Calculated properties

HSE06 hybrid DFT predicts that Hf on Si's site near the interface of Hf0.5Zr0.5O2/SiO2 on Si(001) (0.1 Å into the amorphous Hf0.5Zr0.5O2 from interface 2, the first interface of SiO2 with Hf0.5Zr0.5O2, at a site bonded to 4 O, Fermi level at the VBM of Si, against hcp Hf and Si) (remark: one site in one model; not converged with the cell's size; a hybrid's energy for a metal is a doubtful reference; not checked against measurements) has a ΔEf, charge state 0 of -1.91 eV and a ΔEf, charge state -1 of 0.34 eV.

r²SCAN+rVV10 predicts that zinc blende GaN with Zn on 16.7% of the cation sites and Sn on 16.7% of the cation sites (stress-free, one quasi-random Ga32Zn8Sn8N48 cell) has an effective coordination of Ga atoms of 4.0, a mean bond length at Ga sites of 1.950 Å, an effective coordination of Sn atoms of 4.0, a mean bond length at Sn sites of 2.056 Å, an effective coordination of Zn atoms of 4.0 and a mean bond length at Zn sites of 2.027 Å.

r²SCAN ΔSCF on r²SCAN+rVV10 geometries predicts that a C atom (in C7H11HfN; bonded to H, 2 C and Hf; one of 5 alike) of the adsorbed product of the step O-H* + O-Hf(C5H5)(NMe2)2* → (O)2Hf(C5H5)(NMe2)* + HNMe2 (earlier: HfCp(NMe2)3 binds at O-H and loses NMe2 as HNMe2) on OH-terminated m-ZrO2(001) (7.5 bridging OH nm⁻²) (surface coverage 0.93 nm⁻²) (remark: its lab check passed, but had no case like this; the product may have lower forms) has a BE(C 1s) relative to E_vac of the surface prior to adsorption (single-line experimental calibration) of 289.67 eV.

r2SCAN meta-GGA gives a (11-20)-oriented surface of Pd2Al3 (space group P-3m1) (D5₁₃, 16.9 Å slab relaxed in a 1×1 surface cell, cut between planes 2.11 Å apart, Pd and Al outermost on both faces, Al atom 2.09 Å below the top atom) a vertical shift from the bulk lattice site (positive towards the vacuum) of 0.02 Å, an in-plane shift Δr∥ from the bulk lattice site of 0.01 Å, a Bader effective charge Q of 1.75 e and a nearest Al–Pd separation of 2.514 Å.

PBEsol on HSE06 geometries predicts that a Ta(Sn)-Ga(Sn) pair in rutile stannic oxide (space group P4_2/mnm) (charge +1, spin 1/2, about Cs symmetry, nucleus: Sn with 6 O at 2.06 to 2.07 Å, 4.66 Å from the atom with the most spin) (remark: the isotropic part lacks core polarization) has an isotropic ¹¹⁹Sn hyperfine coupling constant A_iso of 29.7 MHz and an anisotropic ¹¹⁹Sn hyperfine coupling constant b (A∥ = a + 2b) of 0.43 MHz.

r²SCAN with a full core hole gives an O atom (neighbours Zn at 1.94 Å (which has 4 O), Zn at 2.02 Å (4 O), In at 2.11 Å (5 O), In at 2.31 Å (5 O); 2.4 Å from the defect) at an O vacancy (charge +2; the missing O was bonded to 2 In and 2 Zn; nearest metals Zn at 2.3 Å, Zn at 2.4 Å, In at 2.4 Å, In at 2.7 Å and Zn at 2.9 Å) in amorphous In-Zn mixed oxide with a molar In-to-Zn ratio of 1:5 (spectral broadening 1 eV, measured ZnO peak used as the energy calibration standard) (remark: not checked against measurements; a learned potential made the glass) a cross section at the 1st of 3 maxima in the O K-edge NEXAFS spectrum of 1.20 Mb, a cross section at the 2nd of 3 maxima in the O K-edge NEXAFS of 0.56 Mb and an absolute height of the 3rd of 3 oxygen K-edge absorption peaks of 0.45 Mb.

DFT (PBEsol) predicts that an unsupported 1.19-nm-thick nanosheet with (0001) faces, made of cobalt (space group P6_3/mmc) (6 atomic planes, ordered array of 9.6 H adatoms per nm² on the upper surface) (remark: not checked against measurements) has a hydrogen adsorption energy ΔE_ads per adatom (referenced to ½ H2, negative if favorable, without zero-point correction) of -0.73 eV.

RPBE predicts that Re at the coincidence-site interface formed by Mo(110) and wurtzite-type AlN(000-1) with N termination (one solute per 0.84 nm² of interface, lattice-matched at 6:5 surface cells with a 19.5° twist, mismatch strain of 1.4% and -0.6% taken up by AlN) (remark: not checked against measurements; an idealized interface, with no sites tried inside the AlN) has a minimum segregation energy over all sites, relative to a substitutional site in bulk Mo (negative if bound) of -0.07 eV.

ωB97X-D3(BJ) gives the formation of CoH(CH3O)Cl2 from CoCl2 and CH3OH by gas-phase oxidative addition (remark: a species has a lower, rearranged form; a species is a high-lying doublet, not what would really form) a q(Co) (Hirshfeld, product) of 0.31 e.

r²SCAN+rVV10 gives a surface Zn atom (bonded to 5 O; 1.1 Å below the adsorbate-free surface's top heavy atom; one of 2 alike) beside intact adsorbed SiMe3(NMe2) on hydroxylated (0001) surface of wurtzite ZnO with 5.6 bridging OH groups per nm² (surface coverage 0.92 nm⁻²) (remark: the slab has an unscreened polarization field; a bond of the surface opens) a distance from Zn to its nearest bonded O neighbour of 2.03 Å and a distance from Zn to its farthest bonded O neighbor of 2.17 Å.

r²SCAN+rVV10//rev-vdW-DF2 gives the surface reaction CH3CH2OH_ads → CH3CH2O_ads + H_ads on Ir(111) with 2.9 × 10¹⁴ cm⁻² of preadsorbed CH2CHCH2 (surface cell area 1.03 nm²) (remark: the same calculation in rev-vdW-DF2 missed its lab check on clean surfaces' barriers) an energy barrier for the surface reaction from the adsorbed initial state of 0.61 eV.

ωB97X-D3(BJ) predicts that the gas-phase silylation W((CH3)3CN)2(N(CH3)2)2 + SiH4 → W((CH3)3CN)2(N(CH3)2)(SiH3) + HN(CH3)2 has an activation entropy at 298 K and 1 bar relative to the separated reactants on the singlet surface of -149.9 J/(mol K) and a ZPE correction to the singlet barrier height measured from the isolated reactants of 1.3 kJ/mol.

r²SCAN+rVV10//rev-vdW-DF2 predicts that CH3CHCH2* → CH2CHCH2* + H* on Si-terminated IrSi(011) (b < a < c) with 5.1 Cl nm⁻² preadsorbed (surface cell area 1.57 nm²) (remark: not checked against measurements) has a reaction energy E_rxn, non-interacting separate adsorbates of -0.28 eV.

r²SCAN molecular dynamics predicts that the recoil ejection of Cl from the surface of α-quartz SiO2(0001), bare surface closed by siloxane (Si–O–Si) bridges, with HCl added at 0.7 per nm² (Cl recoil perpendicular to and away from the surface, outermost site, 1 Cl–Si surface bond, cell area 1.44 nm², 0 K) (remark: not checked against measurements) has an estimated outward translational energy of the desorbed Cl atom after a recoil of 6.191 eV of 0.27 eV and an estimated outward translational energy of the desorbed Cl atom after a recoil of 7.317 eV of 1.57 eV.

HSE06 hybrid DFT gives H interstitial near the amorphous La2O3/amorphous SiO2 interface (d = 4.0 Å from interface 1 into a-La2O3, bonding: 1 O (q = +2), 2 La (q = -1), EF = VBM of a-La2O3, reference: molecular H2) (remark: one site in one model; not checked against measurements) a ΔEf, charge state +1 of -3.35 eV.

ωB97X-D3(BJ) predicts that the transition state of the gas-phase protolysis SiCl(CH3)3 + CH3SH → Si(CH3)3(SCH3) + HCl (singlet path) has a magnitude of the imaginary vibrational frequency of 150 cm⁻¹ and a Hirshfeld charge of the first reactant fragment of -0.33 e.

LAK with a full core hole on r²SCAN geometries gives an O atom (of a hydroxyl; neighbours Zn at 2.09 Å (which has 4 O), In at 2.16 Å (6 O), In at 2.32 Å (5 O); H at 0.995 Å; 1.0 Å from the defect) at interstitial H (charge +1; as a hydroxyl; nearest metals Zn at 2.5 Å, Zn at 2.5 Å, In at 2.7 Å, In at 2.7 Å and In at 2.7 Å) in amorphous In-Ga-Zn-O (In:Ga:Zn = 1:1:2) (spectral broadening 1 eV, measured ZnO peak used as the energy calibration standard) (remark: not checked against measurements; a learned potential made the glass; includes a lasting rearrangement of the glass) a maximum cross section σ_max of the sole O K-edge absorption peak of 1.42 Mb.

rev-vdW-DF2 predicts that atomic Cl coadsorbed with a pre-existing O adlayer (8.9 atoms nm⁻²) on Si-terminated Mo3Si(110) (surface cell area 1.35 nm²) (remark: the surface itself rearranges; the layer has a lower arrangement that the search missed) has a nearest-neighbour Cl_ads–Si_surf distance of 2.08 Å.

r²SCAN-D4//ωB97X-D3(BJ) predicts that the gas-phase protolysis Ni(EtCp)2 + N2H4 → Ni(NH2NH)(EtCp) + EtCpH (EtCpH: 1-ethylcyclopentadiene) (remark: the same calculation in ωB97M-V missed its lab check on activation energies) has a Δ‡H at 298 K (triplet PES, referenced to separated reactants) of 104.1 kJ/mol.

binary-encounter-Bethe (BEB) theory on G0W0 levels//ωB97X-D3(BJ) gives gaseous Ti(NH2) (name: amidotitanium) (remark: not checked against measurements) a kiz (Maxwellian, Te = 2 eV) of 1.6e-15 m³/s, a kiz (Maxwellian, Te = 3 eV) of 7e-15 m³/s, a kiz (Maxwellian, Te = 5 eV) of 2.6e-14 m³/s and a kiz (Maxwellian, Te = 10 eV) of 8.8e-14 m³/s.

HSE06 on HSE06+D3(BJ) geometries gives a W atom (bonded to 5 Se at 2.50 to 2.52 Å; 2.6 Å from the defect's centre; 3.1 Å into the monolayer WSe2 from the other interface) at a Se vacancy (charge -1; spin moment 1 μB; 1.6 Å into the monolayer WSe2 from the interface) in a stack of a-HfO2 on monolayer WSe2 (remark: one small model of the interface) a q_IAO(W) in the ground state of 0.28 e.

r²SCAN on HSE06 geometries predicts that Al on C's site next to interstitial C in C (space group Fd-3m) (charge -2, spin 1/2, about Cs symmetry, nucleus: C with 4 C at 1.44 to 1.58 Å, 2.22 Å from the atom with the most spin, mean of 2 alike) (remark: in a test radical the isotropic part was over 25% off the all-electron value) has an A_iso(¹³C) of 72.7 MHz and an axial component b of the carbon-13 hyperfine tensor (A∥ = a + 2b) of 5.41 MHz.

B3LYP-D4/C-PCM with no outer waters gives aqueous [RuO2(C4H4O6)(H2O)] (trigonal bipyramidal, triplet, ligand bound by 1 alcohol O and 1 carboxyl O, protonated at alcohol O and carboxyl O; ligand, in any protonation state: L-tartrate) a highest vibrational wavenumber in the harmonic approximation of 3768 cm⁻¹.

DD-r²SCAN predicts that a V(C)-B(C) pair in 4H-silicon carbide (kk configuration on C sites, total magnetic moment 1 μ_B for q = 0 and 0 μ_B for q = -1) (remark: a lower electronic state was found; such barriers missed their lab check, and real ones can be far lower) has a classical activation energy for electron capture at charge 0, from the CC diagram of 0.15 eV, an electron capture barrier from Marcus theory (initial charge state 0) of 0.11 eV and a ΔEb for h⁺ capture (Marcus), initial charge state -1 of 0.79 eV.

r²SCAN+rVV10 gives the reaction S-S + NH3 → S-NH2 + H-S of one molecule with one S-S bond in amorphous-phase GeS2 (at one typical 2.06 Å bond, attacked S bonded to 1 S and 1 Ge, leaving S bonded to 1 S and 1 Ge at 94° to the bond) (remark: barely checked against measurements; a learned potential made the glass; probably about 0.2 eV too low, to judge by coupled cluster on molecules; the highest of 2 saddles; includes a lasting rearrangement of the glass) an ETS (vs. free gas + empty glass) of 1.81 eV.

r²SCAN on HSE06 geometries predicts that a V(N)-Sc(Ga) pair in wurtzite gallium(III) nitride (space group P6_3mc) (charge +2, spin 1/2, about Cs symmetry, nucleus: Ga with 4 N at 1.92 to 2.00 Å, 6.04 Å from the atom with the most spin, mean of 2 alike) has a ⁶⁹Ga quadrupolar coupling constant CQ of 17.8 MHz and a N↑ − N↓ in the atom's Voronoi cell of 0.003 electrons.

rev-vdW-DF2 gives the reaction CH3CCH* → CH2CCH* + H* on Al-terminated NiAl(100) (remark: not checked against measurements) a reaction energy E_rxn, non-interacting separate adsorbates of -0.24 eV.

rev-vdW-DF2 predicts that hydrogen loss from adsorbed PH3 (PH3* → PH2* + H*) on the Mo/Si-terminated (110) slab of tetragonal MoSi2 (remark: this method missed its lab check) has an energy barrier for the surface reaction from the adsorbed initial state of 0.80 eV and an ETS relative to the gas-phase reactant of -0.76 eV.

r2SCAN meta-GGA gives a C(As)-C(As) pair in cubic boron arsenide (space group F-43m) (charge 0, Cs symmetry, local vibrational mode: the 12th highest of 12 found about its light atoms, in a phonon gap) (remark: its lab check passed, but had no case like this; the structure may be metastable in r2SCAN; a nearby empty level may soften the modes too much; further local modes may be missing) a change in harmonic wavenumber when both of the defect's carbon-12 atoms are replaced by carbon-13 of -4.2 cm⁻¹ and an isotopic shift of the harmonic frequency on replacing ¹¹B with ¹⁰B at one site 1.59 Å from the C atom of the defect of 7.2 cm⁻¹.

r²SCAN on HSE06 geometries predicts that a S(N)-Hf(Al) pair in wurtzite aluminum nitride (charge 0, spin 1, about C3v symmetry, nucleus: Hf with 4 N at 2.10 to 2.45 Å and 1 S at 2.40 Å, part of the defect and with the most spin) has a N↑ − N↓ in the atom's Voronoi cell of 0.892 electrons.

HSE06 on r²SCAN geometries predicts that a Ga atom (bonded to 4 O at 1.78 to 1.87 Å) in amorphous In-Ga mixed oxide with a molar In-to-Ga ratio of 1:2 (defect-free quenched configuration #8) (remark: such values missed their lab check; a learned potential made the glass; the sign means little, as η is near 1) has a ⁷¹Ga quadrupolar coupling constant C_Q of -18.7 MHz.

r²SCAN ΔSCF predicts that a Ga atom (neighbours O at 1.84, 1.87 and 1.89 Å; H at 1.52 Å; nearest metal Zn at 2.97 Å; 1.52 Å from the defect) at an O vacancy with one H 3.7 Å away (charge -1; as H on metal; the missing O was bonded to 1 In, 1 Ga and 2 Zn; the metals nearest to the vacant site are Ga at 1.2 Å, Ga at 1.7 Å, Ga at 2.8 Å, Zn at 3.0 Å and In at 3.3 Å) in melt-quenched amorphous InGaZnO4 (quench rate 3 K/ps) (remark: not checked against measurements; a learned potential made the glass; it may ionize in a larger cell; metals trap two of the electrons, and in HSE06 such forms are almost never as stable as charge +1; without the cell's charged background, about 0.2 eV higher per unit of positive charge) has a ΔBE(Ga 2p) relative to the Ga mean in the defect-free film of 0.02 eV.